Calculations on an ordered alloy with Ti on 1 of 16 Si sites in silicon (Si) (space group Fd-3m) (Si15Ti (F-43m), uncharged cell, pure shear stress on (111) along [11-2], other stresses zero) with r2SCAN (remark: the structure may change to another form before the highest stress) yield a distance between the Si-Si neighbours that the load stretches most (at 21% shear strain) of 2.436 Å, a distance between the Si-Si neighbours that the load stretches most (at 21.4% shear strain) of 2.447 Å, a distance between the Si-Si neighbours that the load stretches most (at 21.8% shear strain) of 2.450 Å, a distance between the Si-Si neighbours that the load stretches most (at 22.5% shear strain) of 2.452 Å, a distance between the Si-Si neighbours that the load stretches most (at 23.5% shear strain) of 2.462 Å and a distance between the Si-Si neighbours that the load stretches most (at 24.5% shear strain) of 2.472 Å.